First-principles data

We ran transition-state theory on HSE06-D3(BJ)//r2SCAN+rVV10 on GaCl3 adsorbed on a full inhibitor layer of aniline (bound by aniline + OH* → C6H6N* + H2O; 4.2 per nm²) on amorphous HfO2 with 6.7 OH per 100 Å² of surface (1.19 nm² cell, gas at 10 Pa) (remark: not checked against measurements; one patch of a glass that a learned potential made; with estimated vibrations) and found that its log10 θ_mol,eq (fractional, non-reactive) at 250 °C is -3.5.